First-principles data

## gas-phase dissociative ionization e⁻ + GaMe(OEt) → GaMe + OEt⁺ (rearranged) + 2 e⁻
r2SCAN-D4//ωB97X-D3(BJ) results
remark: not checked against measurements
0 K thermochemical threshold energy: 8.77 eV

## gas-phase dissociative ionization e⁻ + SnCl2(NEtMe) → SnCl2 + NEtMe⁺ (rearranged) + 2 e⁻
PBE0-D3(BJ)//ωB97X-D3(BJ) results
remark: not checked against measurements
0 K thermochemical threshold energy: 6.33 eV

## the gas-phase dissociative ionization e⁻ + GaH3(OMe2) → GaH2(OMe2) + H⁺ + 2 e⁻
PBE0-D3(BJ)//ωB97X-D3(BJ) results
remark: not checked against measurements
0 K thermochemical threshold energy: 17.02 eV

## gas-phase electron-impact dissociative ionization e + TiCl₂I → TiClI⁺ + Cl + 2e
PBE0-D3(BJ)//ωB97X-D3(BJ) results
remark: not checked against measurements
0 K thermochemical threshold energy: 12.33 eV

## gas-phase ion-pair formation e⁻ + GeMe3(Me-amd) → GeMe2(Me-amd)⁺ + CH3⁻ + e⁻, Me-amd: N,N'-dimethylacetamidinato
ωB97M-V//ωB97X-D3(BJ) results
remark: not checked against measurements
0 K thermochemical threshold energy: 7.64 eV

## electron-induced dipolar dissociation of gaseous SiI₂ into I⁻ and SiI⁺
PBE0-D3(BJ)//ωB97X-D3(BJ) results
remark: not checked against measurements
0 K thermochemical threshold energy: 7.24 eV

## gas-phase electron-impact dissociative ionization e + PdOCl → PdO⁺ + Cl + 2e
B2GP-PLYP-D3(BJ)//ωB97X-D3(BJ) results
remark: not checked against measurements
0 K thermochemical threshold energy: 12.08 eV

## dissociative attachment process e + MoCl₃Br → Br + MoCl₃⁻ in the gas phase
r2SCAN-D4//ωB97X-D3(BJ) results
remark: not checked against measurements
0 K thermochemical threshold energy: 0.77 eV

## the gas-phase dissociative ionization e⁻ + Hf(OMe) → Hf⁺ + OCH3 + 2 e⁻
PBE0-D3(BJ)//ωB97X-D3(BJ) results
remark: not checked against measurements; an atom's spin-orbit lowering may be too small
0 K thermochemical threshold energy: 11.65 eV

## gas-phase dissociative electron attachment e⁻ + AlMe(OH)2 → Al(OH)2 + CH3⁻
r2SCAN-D4//ωB97X-D3(BJ) results
remark: not checked against measurements
0 K thermochemical threshold energy: 3.42 eV

## gas-phase dissociative electron attachment e⁻ + MoCl3(OMe) → MoCl3 + OCH3⁻
ωB97M-V//ωB97X-D3(BJ) results
remark: not checked against measurements
0 K thermochemical threshold energy: 1.72 eV

## ionizing collision of an electron with a free OsBr₃ molecule producing OsBr₂ + Br⁺ + 2e
CCSD(T)//ωB97X-D3(BJ) results
remark: not checked against measurements
0 K thermochemical threshold energy: 14.16 eV

## gas-phase dissociative electron attachment e⁻ + SnMe2I2 → SnMeI2⁻ + CH3
B2GP-PLYP-D3(BJ)//ωB97X-D3(BJ) results
remark: not checked against measurements
0 K thermochemical threshold energy: -0.49 eV

## gas-phase dissociative ionization e⁻ + SbH2(vinyl) → SbH(vinyl)⁺ + H + 2 e⁻
B2GP-PLYP-D3(BJ)//ωB97X-D3(BJ) results
remark: not checked against measurements
0 K thermochemical threshold energy: 10.35 eV

## gas-phase DEA reaction RuCl₃Br + e⁻ → RuCl₂Br + Cl⁻
CCSD(T)//ωB97X-D3(BJ) results
remark: not checked against measurements; some of this molecule's thresholds have a large triples correction; a ground state's spin is unsure
0 K thermochemical threshold energy: -1.13 eV

## gas-phase dissociative electron attachment e⁻ + SnEt2Cl2 → SnEtCl2 + C2H5⁻
ωB97M-V//ωB97X-D3(BJ) results
remark: not checked against measurements
0 K thermochemical threshold energy: 2.95 eV